Computed values

## the gas-phase dissociative ionization e⁻ + AlH2(OSiMe3) → AlH(OSiMe3) + H⁺ + 2 e⁻
CCSD(T)//ωB97X-D3(BJ) results
remark: not checked against measurements
thermochemical threshold energy at 0 K: 17.20 eV

## gas-phase dissociative electron attachment e⁻ + Mg(vinyl)Cl → MgCl⁻ + C2H3
B2GP-PLYP-D3(BJ)//ωB97X-D3(BJ) results
remark: not checked against measurements
thermochemical threshold energy at 0 K: 1.52 eV

## reaction BiF₃(g) + e⁻ → BiF₂⁺(g) + F(g) + 2e⁻
B2GP-PLYP-D3(BJ)//ωB97X-D3(BJ) results
remark: not checked against measurements
thermochemical threshold energy at 0 K: 13.06 eV

## formation of the RuI(CO)₄⁺/I⁻ ion pair in electron collisions with free RuI₂(CO)₄ molecules
r2SCAN-D4//ωB97X-D3(BJ) results
remark: not checked against measurements
thermochemical threshold energy at 0 K: 6.67 eV

## gas-phase dissociative ionization e⁻ + SiMe3(NH2) → SiMe3⁺ + NH2 + 2 e⁻
ωB97M-V//ωB97X-D3(BJ) results
remark: not checked against measurements
thermochemical threshold energy at 0 K: 10.77 eV

## gas-phase dissociative electron attachment e⁻ + InMe2(GeH3) → InMe2⁻ + GeH3
CCSD(T)//ωB97X-D3(BJ) results
remark: not checked against measurements
thermochemical threshold energy at 0 K: 1.32 eV

## gas-phase ion-pair formation e⁻ + SiH3(Me-amd) → SiH3⁺ + Me-amd⁻ + e⁻, Me-amd: N,N'-dimethylacetamidinato
CCSD(T)//ωB97X-D3(BJ) results
remark: not checked against measurements
thermochemical threshold energy at 0 K: 10.28 eV

## gas-phase dissociative ionization e⁻ + Si(OH)(OEt) → Si(OH) + OEt⁺ (rearranged) + 2 e⁻
CCSD(T)//ωB97X-D3(BJ) results
remark: not checked against measurements
thermochemical threshold energy at 0 K: 11.17 eV

## electron-induced dipolar dissociation of gaseous GeH(GeH₃) into GeH⁺ and GeH₃⁻
CCSD(T)//ωB97X-D3(BJ) results
remark: not checked against measurements
thermochemical threshold energy at 0 K: 8.49 eV

## gas-phase dissociative electron attachment e⁻ + PtCp(OH) → PtCp + OH⁻
ωB97M-V//ωB97X-D3(BJ) results
remark: not checked against measurements
thermochemical threshold energy at 0 K: 2.12 eV

## formation of the SbO⁺/F⁻ ion pair in electron collisions with free SbOF molecules
PBE0-D3(BJ)//ωB97X-D3(BJ) results
remark: not checked against measurements
thermochemical threshold energy at 0 K: 9.53 eV

## MoH(CO)⁺ + CO + 2e⁻ channel in electron ionization of gas-phase MoH(CO)₂
ωB97M-V//ωB97X-D3(BJ) results
remark: not checked against measurements
thermochemical threshold energy at 0 K: 8.50 eV